a-GeSe2, reaction Ge-Se + HF → Ge-F + H-Se of one molecule with one Ge-Se bond, at the bond with the lowest transition state found
functional: PBE0-D3(BJ) on r²SCAN+rVV10 geometries
remark: barely checked against measurements; a learned potential made the glass; probably about 0.2 eV too low, to judge by coupled cluster on molecules
activation energy relative to the molecule's lowest-energy state next to the bond: 0.50 eV

CF2 on the clean C(100) (2×1) surface, dimers symmetric, coverage 0.99 per nm², intact
functional: r²SCAN+rVV10
remark: a lower magnetic state wasn't used
sum of the net atomic Bader charges over the adsorbate: -0.01 e
E_vac(after adsorption) − E_vac(before adsorption): 0.08 eV

TiSi2 (space group Fddd, No. 70), substrate-free layer, 0.87 nm thick, parallel to the (111) plane, with a the shortest axis and c the longest, 14 atomic layers, both faces Si-terminated and cut 0.28 Å above the next Si layer, with 4.4 H atoms/nm² adsorbed in an ordered layer on the top face, 300 K, current along [10-1]
functional: PBEsol on rescaled r²SCAN geometries
remark: not checked against measurements
Sharvin conductance per unit width: 3.80 G₀/nm
area-normalized ballistic conductance: 0.340 ×10¹⁵ S/m²
conductance per unit cross section relative to bulk in the ballistic limit: 0.581
σ/σ_bulk in the constant relaxation time approximation with τ = τ_bulk: 0.355

a-In-Zn-O (In:Zn = 1:2) containing an O_i defect
functional: HISS
remark: a learned potential made the glass; not checked against measurements; it may sooner change its charge at some sites; a lower hop is often missed
standard deviation over sites of the lowest single-hop barrier (charge -2, the spare oxide ion moves on): 0.45 eV